First-principles data

wurtzite GaN (space group #186), interstitial nitrogen, spin state with total moment 1 μB for defect charge 0 and 0 μB for defect charge -1 by DD-r2SCAN -> transition level ε(-1/0) measured from the VBM 2.87 eV, transition level ε(-1/0) measured down from the CBM 0.83 eV
Ag atom inserted into amorphous Na2Si2O5, lowest-energy site per supercell, averaged over supercells by DFT (r2SCAN) (remark: not checked against measurements; a learned potential made the glass) -> transition level ε(0/+1) measured from the VBM 3.12 eV, transition level ε(-1/0) measured from the VBM 3.36 eV
ferroelectric LiTaO3 (space group #161), boron interstitial defect by DD-RSH-CAM (remark: a lower state may be missing; this method missed its lab check) -> transition level ε(+1/+3) measured from the VBM 5.69 eV, transition level ε(+1/+3) measured down from the CBM 0.93 eV, transition level ε(-1/+1) measured from the VBM 5.92 eV, transition level ε(-1/+1) measured down from the CBM 0.70 eV
As1 Ge1 Se1 (space group #52), copper interstitial defect by DD-RSH-CAM (remark: not converged with the cell's size; a lower state may be missing; less sure for a partly filled d or f shell; this method missed its lab check) -> transition level ε(-1/+1) measured from the VBM 2.11 eV, transition level ε(-1/+1) measured down from the CBM 0.37 eV
cuprite Cu2O, silicon incorporated on the oxygen sublattice by r2SCAN with HSE06 band edges (remark: spin-orbit coupling matters here, and is left out; a charge may not be stable) -> transition level ε(+1/+2) measured from the VBM 0.22 eV, transition level ε(+1/+2) measured down from the CBM 1.81 eV
zinc-blende ZnSe (space group F-43m), Sn on Zn's site by G0W0 from r2SCAN + r2SCAN relaxation energies (remark: the host's gap may be too narrow; not converged with the cell's size; not checked against measurements) -> transition level ε(+1/+2) measured from the VBM 1.33 eV, transition level ε(0/+1) measured from the VBM 1.68 eV
diamond cubic Si (space group #227), rhodium at a substitutional site, spin state with total moment 1 μB for defect charge 0 and 0 μB for defect charge -1 by DD-r2SCAN -> transition level ε(-1/0) measured from the VBM 0.91 eV, transition level ε(-1/0) measured down from the CBM 0.24 eV; vs measured: Si (Fd-3m): defect level below the conduction band 0.31 eV (for Rh, acceptor, substitutional)
m-HfO2, hydrogen interstitial defect complexed with carbon incorporated on the oxygen sublattice, 3-fold Hf-coordinated O site, mean distance 2.08 Å, total magnetic moment 1 μB for q = +2 and 0 μB for q = +1 by DFT (r2SCAN) (remark: it has rearranged away from the named sites; one charge is never the lowest (negative U); this method missed its lab check) -> transition level ε(+1/+2) measured from the VBM 1.74 eV, transition level ε(+1/+2) measured down from the CBM 2.85 eV
ordered Ge0.25Si0.75 (space group #115), beryllium incorporated on the silicon sublattice, ordered alloy, Wyckoff 2g, site coordination 2 Si + 2 Ge, d_avg = 2.38 Å by hybrid DFT (HSE06) (remark: may be too deep; this method missed its lab check) -> transition level ε(-1/0) measured from the VBM 0.14 eV, transition level ε(-1/0) measured down from the CBM 0.78 eV, transition level ε(-2/-1) measured from the VBM 0.41 eV, transition level ε(-2/-1) measured down from the CBM 0.51 eV
zinc-blende AlAs (space group F-43m), interstitial B by DD-RSH-CAM (remark: a lower state may be missing; the guest may have taken a host atom's site; this method missed its lab check) -> transition level ε(+1/+3) measured from the VBM 0.58 eV, transition level ε(+1/+3) measured down from the CBM 1.65 eV
2H-MoS2 (space group P63/mmc), N on S's site by DD-RSH-CAM (remark: may be too deep; this method missed its lab check) -> transition level ε(-1/0) measured from the VBM 0.38 eV, transition level ε(-1/0) measured down from the CBM 1.09 eV
ordered Ga0.125Al0.875N (space group #8), oxygen interstitial defect, chemically ordered alloy by hybrid DFT (HSE06) (remark: a lower state may be missing; the host's gap may be too narrow; this method missed its lab check) -> transition level ε(0/+1) measured from the VBM 1.05 eV, transition level ε(0/+1) measured down from the CBM 4.18 eV, transition level ε(-2/0) measured from the VBM 3.20 eV, transition level ε(-2/0) measured down from the CBM 2.03 eV
C (space group #227), fluorine at a substitutional site by DD-RSH-CAM -> transition level ε(0/+1) measured from the VBM 1.33 eV, transition level ε(0/+1) measured down from the CBM 4.23 eV, transition level ε(-1/0) measured from the VBM 3.65 eV, transition level ε(-1/0) measured down from the CBM 1.91 eV
CuAu-ordered Ga0.5Al0.5As, iridium incorporated on the aluminum sublattice, chemically ordered alloy by r2SCAN with HSE06 band edges (remark: spin-orbit coupling matters here, and is left out; less sure for a partly filled d or f shell; a charge may not be stable) -> transition level ε(-2/-1) measured from the VBM 1.84 eV, transition level ε(-2/-1) measured down from the CBM 0.00 eV
ordered Hf0.5Zr0.5O2 (space group #7), copper incorporated on the hafnium sublattice, ordered alloy, lowest-energy configuration for each charge state by hybrid DFT (HSE06) (remark: not checked against measurements) -> transition level ε(-2/-1) measured from the VBM 1.42 eV, pressure coefficient of the (-1/-2) charge transition level with respect to the valence band edge 17 meV/GPa, rate of change with pressure of E_C − E_T for the (-1/-2) level -6 meV/GPa
bixbyite In2O3 (space group Ia-3), Ba on In's site, on the 8a site with 6 O neighbours at a mean 2.18 Å by hybrid DFT (HSE06) (remark: a lower state may be missing; the host's gap may be too narrow; not checked against measurements) -> transition level ε(0/+3) measured from the VBM 0.55 eV, transition level ε(0/+3) measured down from the CBM 2.05 eV, transition level ε(-1/0) measured from the VBM 0.75 eV, transition level ε(-1/0) measured down from the CBM 1.85 eV